Simulation summary

Compound, System, Functional, Remark, "E_HOMO − E_HOMO(polar Pca2_1 film), anion-aligned [eV]", "Conduction band edge relative to that of the polar Pca21 film, with levels aligned at the anions [eV]"
"calcium-doped Hf0.5Zr0.5O2, monoclinic P21/c polymorph, 6.25% cation-site substitution, 3.12% of O sites vacant as compensation", "0% biaxial strain relative to the polar phase's (111) plane, lowest-energy orientation for this phase, one Hf15Zr15Ca2O62 SQS cell", HSE06 on r2SCAN+rVV10 geometries, not checked against measurements; the monoclinic phase is strongly distorted, -0.05, 0.11